{"compound": "methylated a-SiO2 (SiOCH model) with 2.8 Si-CH3 and 1.4 OH per nm²", "system": "(2,4-dimethylpentadienyl)(ethylcyclopentadienyl)ruthenium adsorbed on a full inhibitor layer of (dimethylamino)trimethylsilane (bound by SiMe3(NMe2) + H* → SiC3H9* + C2H7N; 0.7 per nm²), supercell area of 1.45 nm²", "method": "HSE06-D3(BJ)//r2SCAN+rVV10", "remark": "not checked against measurements; one patch of a glass that a learned potential made; the slab may have a lower form", "molecular adsorption energy (negative if bound) [eV]": -0.77}